Calculated properties

scheelite-type AgIO4
functional: HSE06 hybrid DFT
calculated minimum direct band gap: 1.79 eV

K2TcF6 (P-3m1)
functional: r²SCAN+rVV10
calculated minimum direct band gap: 2.85 eV

aluminum vanadium oxide AlVO4 (I-4)
functional: HSE06 hybrid DFT
calculated minimum direct band gap: 5.19 eV

CsBaInTe3 (Cmcm)
functional: HSE06 hybrid DFT
calculated minimum direct band gap: 1.51 eV

cesium silver titanium sulfide CsAg3TiS4 (P-43m)
functional: HSE06 hybrid DFT
calculated minimum direct band gap: 3.16 eV

elpasolite Cs2KScCl6 (Fm-3m)
functional: HSE06 hybrid DFT
calculated minimum direct band gap: 5.70 eV

YbZrO3 (R-3)
functional: HSE06 hybrid DFT
calculated minimum direct band gap: 2.06 eV

PBrF4 (Cmcm)
functional: r²SCAN+D4
calculated minimum direct band gap: 5.00 eV

Ca2MnTeO6 (Fm-3m)
functional: r²SCAN+U
calculated minimum direct band gap: 1.23 eV

Ce3O3Br2 (P4/nmm)
functional: HSE06 hybrid DFT
calculated minimum direct band gap: 0.74 eV

beryllium fluoride BeF2 (I-43m)
functional: GGA-PBE
calculated minimum direct band gap: 8.11 eV

thallium mercury scandium oxide Tl3Hg3ScO3 (C2/m)
functional: r²SCAN+rVV10
calculated minimum direct band gap: 0.42 eV

cesium calcium actinium telluride CsCaAcTe3 (Cmcm)
functional: HSE06 hybrid DFT
calculated minimum direct band gap: 2.89 eV

O3-NaFeO2
functional: HSE06 hybrid DFT
calculated minimum direct band gap: 3.49 eV

magnesium zirconium fluoride MgZrF6 (R-3)
functional: r²SCAN0
calculated minimum direct band gap: 10.58 eV
crystallographic density D_x: 3.06 g/cc
formation energy with respect to competing phases: -3 meV per atom

lanthanum cobalt oxide LaCoO3 (P-1)
functional: r2SCAN meta-GGA
calculated minimum direct band gap: 0.58 eV
experiment: LaCoO3 (R-3c): band gap = 0.3 eV

barium protactinium tantalum oxide BaPaTaO6 (P-6c2)
functional: HSE06 hybrid DFT
calculated minimum direct band gap: 5.36 eV

cesium cadmium scandium telluride CsCd3ScTe5 (R3m)
functional: HSE06 hybrid DFT
calculated minimum direct band gap: 1.95 eV

YAsOSe2 (P2/c)
functional: r2SCAN meta-GGA
calculated minimum direct band gap: 0.62 eV

wurtzite InSb (P63mc)
functional: HSEsol
calculated minimum direct band gap: 0.43 eV
crystallographic density D_x: 5.79 g/cc
formation energy with respect to competing phases: 9 meV per atom
experiment: InSb (F-43m): density = 5.77 g/cm³ (300 K); InSb (zincblende, F-43m): band gap = 0.18 eV (298 K)

SiBrF3 (P21)
functional: r²SCAN+rVV10
calculated minimum direct band gap: 6.05 eV

cesium tantalum selenide CsTaSe3 (P63mc)
functional: HSE06 hybrid DFT
calculated minimum direct band gap: 0.54 eV

Rb4CO2(C2O4)2 (P2/m)
functional: HSE06 hybrid DFT
calculated minimum direct band gap: 4.60 eV

lithium aluminum telluride LiAlTe2 (I-42d)
functional: HSEsol
calculated minimum direct band gap: 2.96 eV
calculated E_g (with SOC): 2.71 eV
crystallographic density D_x: 4.11 g/cc
formation energy with respect to competing phases: -58 meV per atom

barium holmium nickel oxide BaHo2NiO5 (Immm)
functional: HSE06 hybrid DFT
remark: 4f levels left out
calculated minimum direct band gap: 3.86 eV

barium aluminum antimonide Ba3AlSb3 (Cmce)
functional: HSE06 hybrid DFT
calculated minimum direct band gap: 0.98 eV
calculated E_g (with SOC): 0.80 eV

CmBO3 (P21/m)
functional: HSE06 hybrid DFT
calculated minimum direct band gap: 5.94 eV

cesium sodium sulfide CsNaS (P63/mmc)
functional: r2SCAN meta-GGA
calculated minimum direct band gap: 2.66 eV

NaIO4 (P21/c)
functional: HSE06 hybrid DFT
calculated minimum direct band gap: 2.92 eV

Pb2MgF6 (C2/c)
functional: HSE06 hybrid DFT
calculated minimum direct band gap: 6.19 eV
crystallographic density D_x: 7.14 g/cc
formation energy with respect to competing phases: 17 meV per atom

ZnGeP2 (Pmc21)
functional: HSE06 hybrid DFT
calculated minimum direct band gap: 1.15 eV
crystallographic density D_x: 4.12 g/cc
formation energy with respect to competing phases: 25 meV per atom
experiment: ZnGeP2 (I-42d): smallest direct gap = 2.34 eV (300 K, reflectance spectra), density = 4.12 g/cm³ (single crystal)

potassium magnesium phosphide KMgP (P213)
functional: r²SCANh
calculated minimum direct band gap: 2.22 eV
crystallographic density D_x: 1.90 g/cc
formation energy with respect to competing phases: 172 meV per atom